DFT results

Task: estimate the PBE result for the ruthenium palladium platinum germanide RuPdPt₂Ge₄ [No. 6].
Answer: atomic volume 16.6 Å³/atom

Task: estimate the rigid-ion Morse (force field) result for the magnesium zinc oxide MgZnO₂ [No. 156] (-4.5% biaxial strain in the (0001) plane, other dimensions held).
Answer: E_strained − E_unstrained 53.54 meV per atom and mean in-plane stress σ_∥ (positive = tensile) -17.84 GPa

Q: What does PBE give for the indium gallium arsenide InGaAs₂ [No. 156] (on the lattice of InGaSb2)?
A: The mean nearest-neighbor separation is 2.735 Å and the average distance from the As site to its 4 nearest neighbors is 2.786 Å.

Q: What does r²SCAN give for beta-Mg₃As₂ [No. 164]?
A: The computed smallest valence-to-conduction band gap at the same k-point is 1.685 eV.
When Mg3As2 (cubic, Ia-3) is measured, the band gap is 2.6 eV.

Q: What does PBE give for Hf4CN [P2/c]?
A: The electronic density of states near the Fermi level (within about 0.4 eV) is 0.448 states/eV per atom.

Task: estimate the TPSS result for Cs2HfBr3I3 [R3m].
Answer: formation energy per atom -1.59 eV per atom

Q: What does PBE give for TiSi₂N₄ [No. 9]?
A: The formation energy per atom is -1.02 eV per atom.

Q: What does HSE06@PBE give for 1T-SnSe2 [P-3m1] (+3% uniaxial strain along [1-100])?
A: The computed band gap is 0.72 eV.
When unstrained SnSe2 (P-3m1) is measured, the band gap is 1.05 eV (approximate value).